formula; space group; functional; ΔHf [eV atom⁻¹]
Al4InN2As3; I-4m2; optB86b-vdW; -0.48
CaB2GeO6; R-3; MACE-MPA-0 (machine-learned potential); -2.55
LiAuK2Te2; C2/m; PET-OMat-S (machine-learned potential); -0.84
Y2SSe2; R3m; LDA; -1.96
Cd3HgSeS3; Ima2; PBEsol; -0.49
Pt2PdTi3Si3; P3m1; PBEsol; -0.44
TiSn2S2Se4; P-3m1; rev-vdW-DF2; -0.65
ordered Hg0.4Cd0.6S0.2Se0.8; R3m; PBEsol; -0.41